4H-silicon carbide, Be substituting for Si, 4H, q = 0, S = 1, Si(h) site, approx. Cs symmetry
functional: r2SCAN on HSE06 geometries
remark: such values missed their lab check; not corrected for spin contamination
axial ZFS D_SS from the spin-spin interaction alone: 1796 MHz
magnitude of the zero-field splitting parameter E (spin-spin contribution only): 284 MHz